Computed values

1. Ca4BiSb3O14 [C2/m, #12]: HSE06 energy of mixing from Ca2Bi2O7 and Ca2Sb2O7 in the Imma structure 10.62 meV/atom